r2SCAN meta-GGA run on CsRbLi2I4 [Imm2], +2% biaxial strain in the (100) plane finished: average high-frequency dielectric constant = 2.872, directionally averaged long-wavelength refractive index = 1.695
r2SCAN meta-GGA run on AgAuPbO2 [C2/c] finished: average high-frequency dielectric constant = 7.270, directionally averaged long-wavelength refractive index = 2.696
DFT (PBEsol) run on Li2ThSnSe4 [P2/m], -2% biaxial strain in the (001) plane (remark: doubtful) finished: average high-frequency dielectric constant = 9.689, directionally averaged long-wavelength refractive index = 3.113
DFT (PBEsol) run on LiZrRuBi [F-43m] (remark: doubtful) finished: average high-frequency dielectric constant = 20.54, directionally averaged long-wavelength refractive index = 4.532
r2SCAN meta-GGA run on K2SeO3 [P-3m1] finished: average high-frequency dielectric constant = 2.505, directionally averaged long-wavelength refractive index = 1.583, birefringence (ne − no) = -0.054
DFT (PBEsol) run on BaNbSbO6 [Cm] finished: average high-frequency dielectric constant = 4.030, directionally averaged long-wavelength refractive index = 2.007
r2SCAN+D3(BJ)-ATM run on BaSrBi2S5 [Cm] finished: average high-frequency dielectric constant = 8.310, directionally averaged long-wavelength refractive index = 2.883
GAM run on Mg2In2Br5Cl [I4/mmm] finished: average high-frequency dielectric constant = 4.074, directionally averaged long-wavelength refractive index = 2.018, birefringence (ne − no) = 0.011